According to r2SCAN molecular dynamics, one impact of a neutral 25 eV Kr atom on Si(100)-(2×1) with Cl-saturated dimers (1 Cl on each dimer Si) (incident along the normal, aimed at a point 0.1 Å from the highest Si atom, on a line that passes 0.75 Å from Cl 1.9 Å above the top and 0.10 Å from Si at the top, slab at 0 K, at the moment of the greatest force on the projectile) (remark: one trajectory, not a mean) has a force on the bombarding species of 20.7 eV/Å, an instantaneous distance of the projectile from the nearest chlorine atom of 1.92 angstrom, a depth of the incident particle beneath the highest host atom (negative when above) of -3.37 angstrom and an E_kin,proj of 13.45 eV.

According to r2SCAN molecular dynamics, one impact of a neutral 25 eV H atom on bare W(110) surface (incident along the normal, on a line that passes 0.87 Å from W at the top and 0.84 Å from W 2.1 Å below the top, slab at 0 K, at the moment of the greatest force on the projectile) (remark: one trajectory, not a mean; leaves out the loss to the electrons, which may be larger) has a force on the bombarding species of 96.2 eV/Å, an instantaneous distance of the projectile from the nearest tungsten atom of 0.86 angstrom, a depth of the incident particle beneath the highest host atom (negative when above) of 1.94 angstrom and an E_kin,proj of 3.18 eV.